When the reaction O-Ti(C5H5)(NMe2)2* + H2O → O-Ti(C5H5)(NMe2)(OH)* + HNMe2 (co-reactant's ligand exchange; following O-H* + TiCp(NMe2)3 → O-Ti(C5H5)(NMe2)2* + HNMe2; the grafted Ti is bonded to one O of the surface) on SiO₂(101) (α-cristobalite, 4.9 single silanols/nm²) (calculated in a cell of 1.63 square nanometers) is calculated with RPBE//r2SCAN+rVV10 (remark: r2SCAN+rVV10 missed its lab check on barriers; a higher saddle may lie on the way; a lower path may exist), the activation barrier (from the adsorbed state) is 1.19 eV, the transition-state energy (relative to the separated reactants) is 0.85 eV and the reverse barrier (from the adsorbed products) is 0.91 eV.